Computed values

* Al₃Sc [Pm3̄m], L12 structure, in tension along [110], other stresses relaxed: r²SCAN Al-Sc bond length (most elongated bond of this type) under a tensile strain of 12.5% 3.248 Å, Al-Sc bond length (most elongated bond of this type) under a tensile strain of 15% 3.320 Å, Al-Sc bond length (most elongated bond of this type) under a tensile strain of 17.5% 3.392 Å, Al-Sc bond length (most elongated bond of this type) under a tensile strain of 20% 3.464 Å, Al-Sc bond length (most elongated bond of this type) under a tensile strain of 22.5% 3.537 Å